DFT results

B2GP-PLYP-D3(BJ)//ωB97X-D3(BJ) gives gaseous Ru(NH2)3⁻ (singlet, anion of: triamidoruthenium) a ΔE_elec(triplet − singlet) of 0.83 eV. DFT-HSE06 predicts that titanium substituting for hafnium near the interface of amorphous HfO2 on amorphous SiO2 (d = 0.4 Å from interface 2 into a-HfO2, local coordination 7 × O) (remark: one site in one model; not converged with the cell's size; this method missed its lab check; includes rebonding) has a vertical transition level relative to the a-HfO2 valence band maximum, q = 0 → -1 of 4.81 eV, a lattice relaxation energy following the vertical 0 → -1 transition of 1.61 eV, a vertical transition level relative to the a-HfO2 valence band maximum, q = -1 → 0 of 1.59 eV, a lattice relaxation energy following the vertical -1 → 0 transition of 1.61 eV and a ΔQ between the relaxed geometries of charge states 0 and -1 of 17.5 amu^½ Å.